compound, symmetry, system, functional, remark, result
Hf₂Co₆B, P4/mmm, -, DFT (r2SCAN), -, electronic DOS in a window of about ±0.4 eV centered on the Fermi energy 0.503 states/eV per atom; near-EF spin polarization -69.63 %; largest atomic spin magnetic moment 0.892 μB
PtCu₄, I4/m, -, MEAM (force field), -, B0 156 GPa
K₂NaRhH₆, P3̄m1, "Ba dopant on a K site, site fraction 1/12", DFT (PBEsol), doubtful, total spin moment ms of the cell 0.331 μB; largest atomic spin magnetic moment 0.022 μB
Ru₄Ir₄Ni (001), I4/mmm, 3.8 Å thick film, DFT (PBEsol), -, specific surface energy 3.3 J/m2
Hf₂GaBi₃, P4̄m2, "neutral interstitial O atom, 24-atom supercell, elemental reference states", DFT (PBEsol), -, formation energy -3.0 eV
Ti₄GeN₂, Cmcm, "Sn dopant on a Ge site, site fraction 1/6", DFT (r2SCAN), -, electronic DOS in a window of about ±0.4 eV centered on the Fermi energy 0.482 states/eV per atom
Hf2ZrC2N, P3m1, -, MACE-MPA-0 (machine-learned potential), without LO-TO splitting, highest-frequency Γ mode without LO–TO splitting 591 cm-1
Ca₆Cu₁₄MgZn₂Ag, R3m, -, DFT (PBEsol), -, electronic DOS in a window of about ±0.4 eV centered on the Fermi energy 0.470 states/eV per atom; ΔH_mix relative to Ca₃Cu₇MgZn (R3̄m) and Ca₃Cu₇ZnAg (R3̄m) -4.073 meV per atom
Hf2TiSiC4, P3m1, "(11-20) surface, 8.5 Å film", hybrid DFT (HSE06), -, specific surface energy 1.6 J/m2
Fe₃Al₂ (100), Fdd2, 4.3 Å thick film, DFT (PBEsol), doubtful: the cell's symmetry or starting geometry may have kept it from a lower structure, electronic DOS in a window of about ±0.2 eV centered on the Fermi energy 1.104 states/eV per atom; near-EF spin polarization -45.95 %; largest atomic spin magnetic moment 2.288 μB
RuCu₆Ni₂, Immm, -, DFT (r2SCAN), -, avg. distance from Cu to its 12 NNs 2.540 angstrom
BaSr, Fd-3m, "(001) surface, 9.6 Å film", hybrid DFT (HSE06), -, work function Φ 2.4 eV